DFT results

Q: What does HSE give for Ca4Bi4O8IBr2Cl [P1, No. 1]?
A: The mean distance from Cl to its 22 nearest neighbours is 3.783 Å.

Task: estimate the HSE result for Ca4Bi4O8ICl3 [Cm, No. 8].
Answer: mean distance from Cl to its 22 nearest neighbours 3.761 Å